DFT results

- hafnium vanadium carbide (HfV3C4) (No. 166), neutral vanadium vacancy (site 1 of 2), supercell of 32 atoms: r²SCAN+SOC density of states within about 0.4 eV of the Fermi energy 0.404 states/eV per atom
- Ca-Ga compound Ca5Ga (No. 123): MACE-MPA-0 (machine-learned potential) enthalpy of formation -0.16 eV/atom
- Cd2SnS2Se (No. 156), neutral antisite S on the Sn sublattice, 24-atom simulation cell, with respect to the elemental phases: r²SCAN+rVV10 formation energy E_f 1.79 eV
- TaSi2C3(100) slab (No. 119), 9.5 Å thick film: MS1 density of states within about 0.2 eV of the Fermi energy 0.348 states/eV per atom
- BeAg2SnTeS3 (No. 1): PET-OMat-S (machine-learned potential) bulk modulus 51 GPa
- Ga3As2Sb(110) slab (No. 36), 4.0 Å thick film: DFT (PBEsol) calculated direct gap Eg,dir 1.773 eV
- copper tantalum oxide (CuTa2O6) (No. 2), (001)-oriented surface, 17.8 Å thick film: HSE06 hybrid DFT (remark: not the ground state) specific surface energy 1.30 J/m^2
- SnHg3S4 (I-42m), (100) surface, 6.0 Å film: HSE06 hybrid DFT valence band maximum below the vacuum level 6.47 eV
- Li3CuAgO4 (Cm): MACE-MPA-0 (machine-learned potential) bulk modulus 64 GPa
- Ru2NiB2 (P4/mbm), neutral H interstitial, 40-atom cell, from the pure elements: r²SCAN+SOC formation energy E_f 0.59 eV
- BaYBSe4 (P21/m), Cl substituting for Se (site 1 of 3), 1 in 16: mBEEF total magnetization of the cell 0.999 Bohr magnetons, largest local spin magnetic moment μ_spin 0.240 Bohr magnetons
- CsAsH2 (No. 8): DFT (PBEsol) (remark: without LO-TO splitting) highest phonon wavenumber at q = 0 (without LO–TO splitting) 2036 cm⁻¹
- lithium ruthenium lead oxide (LiRuPb2O6) (No. 14), S replacing O (site 3 of 3), 1 of 24 replaced: r2SCAN meta-GGA density of states within about 0.4 eV of the Fermi energy 0.198 states/eV per atom, spin polarization near the Fermi level 8.63 %, total magnetization of the cell 6.156 Bohr magnetons, largest local spin magnetic moment μ_spin 1.255 Bohr magnetons
- bismuth selenide (Bi5Se8) (No. 216), P replacing Se (4-fold site), with 12.5% phosphorus: HSE06 hybrid DFT (remark: doubtful: the average over energy may be far from the value at the Fermi level itself, and can even change the other way) density of states within about 0.4 eV of the Fermi energy 0.250 states/eV per atom
- yttrium selenide (Y2Se3) (No. 70): HISS calculated direct gap Eg,dir 2.598 eV
- bismuth arsenide (BiAs3) (No. 166), (0001)-oriented surface, 11.0 Å thick film: HSE06 hybrid DFT electron work function 4.49 eV
- LaIrAl2 (R3m), (11-20) surface, 8.7 Å film: HISS+SOC density of states within about 0.2 eV of the Fermi energy 0.406 states/eV per atom
- ordered Cd0.4Hg0.6Se0.2Te0.8 (No. 5): r2SCAN meta-GGA atomic volume 34.1 Å^3/atom
- Mg2CoWO6 (R3), Li substituting for Mg (site 1 of 2), 1 in 8: HSE06 hybrid DFT (remark: doubtful: the run may have ended in a false, metastable or unconverged electronic or spin state) calculated widest band gap in the vicinity of the Fermi level 1.755 eV, calculated electronic gap between occupied and empty levels 1.755 eV, total magnetization of the cell 9 Bohr magnetons, largest local spin magnetic moment μ_spin 2.699 Bohr magnetons
- Mn-Fe-Pd-Ni compound Mn2Fe4PdNi5 (No. 10), neutral antisite Mn on the Ni sublattice (next to 4 Fe, 4 Mn, 2 Ni and 2 Pd), 24-atom simulation cell, with respect to the elemental phases: optPBE-vdW (remark: doubtful: it includes the strain energy of another functional's geometry) formation energy E_f -0.09 eV
- LaNi2In (P63/mmc), (10-10) surface, 11.5 Å film: HSE06 hybrid DFT density of states within about 0.2 eV of the Fermi energy 0.635 states/eV per atom
- strontium silver telluride (SrAg2Te2) (No. 15), (010)-oriented surface, 8.8 Å thick film: HSE06 hybrid DFT valence band maximum below the vacuum level 4.28 eV
- trirutile-type MgBi2O6, Fe replacing Bi, 1 of 8 replaced: r2SCAN meta-GGA total magnetization of the cell 3 Bohr magnetons, largest local spin magnetic moment μ_spin 2.453 Bohr magnetons
- RbGeF2Cl (No. 11): r²SCAN-L me* 1.11 m₀
- Pd8Si2S (No. 12): PBEsol+DMFT maximum PM-phase persistent d-shell moment 0.025 Bohr magnetons, largest unscreened (instantaneous) d-shell local moment 0.724 Bohr magnetons, QP mass enhancement 1.030
- KMgCl3 (P4/mbm), neutral Cl vacancy (2-fold site), 40-atom cell: HSE06 hybrid DFT calculated widest band gap in the vicinity of the Fermi level 4.380 eV, calculated electronic gap between occupied and empty levels 1.041 eV, total magnetization of the cell 1 Bohr magnetons, largest local spin magnetic moment μ_spin 0.059 Bohr magnetons
- Ag-In-Sn compound Ag3In5Sn (No. 8), neutral antisite Ag on the In sublattice (site 3 of 5), 27-atom simulation cell, with respect to the elemental phases: DFT (PBEsol) formation energy E_f 0.08 eV
- ordered GaP0.4Sb0.6(100) slab (No. 44), 8.3 Å thick film: r2SCAN meta-GGA valence band maximum below the vacuum level 5.07 eV
- Pb3Sn2S2Te3 (No. 8), In replacing Sn (next to 3 S and 3 Te), 1 of 6 replaced: r2SCAN meta-GGA calculated electronic gap between occupied and empty levels 0.000 eV
- Hf-Mo-Pd compound Hf2MoPd (No. 225), (110)-oriented surface, 4.6 Å thick film: DFT (PBEsol) (remark: doubtful) density of states within about 0.2 eV of the Fermi energy 0.667 states/eV per atom
- Ni-Cu-Al compound NiCu2Al2 (No. 8), (010)-oriented surface, 5.3 Å thick film: HSE06 hybrid DFT electron work function 4.38 eV
- Rh-Al compound Rh3Al (No. 127), Ag replacing Rh (12-fold site), 1 of 24 replaced: v2-sregTM density of states within about 0.4 eV of the Fermi energy 0.820 states/eV per atom